tetragonal La2Zn [I4/mmm] was studied in r2SCAN, where its B_0 equals 36 GPa.
Rb2Mo3O10 [C2/c] was studied in r2SCAN, where its B_0 equals 23 GPa.
orthorhombic BaTiO3 [Amm2] was studied in r2SCAN, where its a-axis electron effective mass equals 0.66 m_0, its m_e*[001] equals 1.2 m_0 and its m_e* along b equals 1.7 m_0. In experiments on BaTiO3 (P4mm), the electron mass is 6.5 m_e.
tetragonal Tl2Ra3O5Cl2 [I4/mmm] was studied in HSE06, where its computed fundamental gap including spin–orbit effects equals 0.00 eV.
Within r2SCAN, orthorhombic La3YAl2 [Pmc21] is found to have a hyperbolic bandwidth of 0.00 eV and a mean imaginary dielectric constant ε₂ due to interband transitions at wavelengths of 800 to 2500 nm of 41.
Within r2SCAN, tetragonal Co3PtAl4 [P4/mmm] is found to have a ⟨V_Bader⟩(Co) of 17.2 Å^3, a ⟨V_Bader⟩(Pt) of 25.8 Å^3 and a ⟨V_Bader⟩(Al) of 5.2 Å^3.
monoclinic Rh2TeSeBr2 [Cm] was studied in r²SCAN+rVV10 shifted to the HSE06 gap, where its long-wavelength refractive index equals 3.17, its ε_inf equals 10.1, its refractive index at a wavelength of 589 nm equals 4.13, its optical anisotropy Δn in the long-wavelength limit equals 0.453, its Δn(589 nm) equals 0.719 and its direct optical absorption onset E_onset at 1 μm⁻¹ equals 1.80 eV.
orthorhombic Sc2Au3Al5 [Cmc21] was studied in r2SCAN, where its plasma frequency ω_p equals 3.34 eV, its RMS Fermi velocity equals 5.16 ×10⁵ m/s, its figure of merit ρ_0λ equals 24.0 ×10⁻¹⁶ Ω m², its smallest intraband plasma frequency equals 1.61 eV, its maximum Drude plasma frequency equals 4.78 eV and its resistivity–mean free path product along the best axis equals 11.8 ×10⁻¹⁶ Ω m².
Within r2SCAN, V12AlSb3 [Pmmm] is found to have a magnetic moment of 0.06 μB/atom.
Within r²SCAN shifted to the HSE06 gap, orthorhombic RbTlTiO3 [Cmcm] is found to have a long-wavelength refractive index of 1.99, an ε_inf of 3.95, a refractive index at a wavelength of 589 nm of 2.05, an optical anisotropy Δn in the long-wavelength limit of 0.036, a Δn(589 nm) of 0.036 and an Abbe number (ν_d) of 22.
Within r2SCAN, Ba2MgB2S6 [C2/m] is found to have a ⟨V_Bader⟩(Ba) of 26.4 Å^3, a ⟨V_Bader⟩(Mg) of 6.0 Å^3, a ⟨V_Bader⟩(B) of 4.4 Å^3 and a ⟨V_Bader⟩(S) of 30.3 Å^3.
Within r2SCAN, orthorhombic YFe5B2 [Immm] is found to have a principal component of the electric field gradient at the yttrium site of 2.25 ×10²¹ V/m², an Y quadrupolar asymmetry parameter η_Q of 0.62, a principal component of the electric field gradient at the boron site of -0.25 ×10²¹ V/m², a B quadrupolar asymmetry parameter η_Q of 0.73, a size of the B NMR quadrupolar coupling C_Q of 0.249 MHz and a highest nuclear quadrupole resonance frequency of boron of 0.135 MHz.
Within HSE06, Dy-124 (Ba2DyCu4O8) (remark: 4f levels left out) is found to have a computed bandgap energy of 0.00 eV.
rhombohedral KU(BO3)2 [R-3] was studied in r²SCAN+U, where its magnetic moment equals 0.10 μB/atom.
Within r²SCAN+rVV10 shifted to the HSE06 gap, monoclinic ZnPdBr6 [C2/m] is found to have a long-wavelength refractive index of 2.73, an ε_inf of 7.44, a refractive index at a wavelength of 589 nm of 3.08, an optical anisotropy Δn in the long-wavelength limit of 0.567, a Δn(589 nm) of 0.701 and a direct optical absorption onset E_onset at 1 μm⁻¹ of 1.45 eV.
Within r2SCAN, tetragonal Mg2ZrIn4Sn [I4/mmm] is found to have an unscreened free-carrier plasma energy ħω_p of 5.42 eV, a lowest principal unscreened plasma frequency of 4.97 eV, a lowest plasmon energy ħω_pl of 12.46 eV, a localized surface plasmon resonance quality factor −ε_1/ε_2 at 633 nm of 0.40, a solar absorptivity of the opaque material of 28 % and a light transmittance τ_v of a 10 nm layer of 12 %.